Computed values

* Si(111) terminated with one H per outermost Si atom, etch step (*Si)3SiH + CF2(g) → (*Si)2SiH-CF2-*Si (CF2 inserting into the Si-Si back bond), 1.15 nm^2 surface supercell: RPBE//r2SCAN+rVV10 (remark: r2SCAN+rVV10 missed its lab check on barriers) intrinsic barrier from the adsorbed state 0.80 eV, energy of the TS referenced to the separated reactants 0.91 eV, reverse barrier 1.26 eV, maximum energy climb along the reaction path, from any state to a later one 0.91 eV
* methylated a-SiO2 slab modeling SiOCH, bearing 2.8 Si-CH3 groups and 1.4 OH groups per nm², reaction Ru(tmm)(CO)3 → Ru(tmm)(CO)2* + CO (Ru(tmm)(CO)3 = tricarbonyl(trimethylenemethane)ruthenium), simulation cell cross-section 1.45 nm²: ωB97M-V//r2SCAN+rVV10 (remark: r2SCAN+rVV10 missed its lab check on barriers; one patch of a glass that a learned potential made; the slab may have a lower form) transition-state energy relative to the adsorbed state 1.75 eV, transition-state energy referenced to the reactants at infinite separation 1.11 eV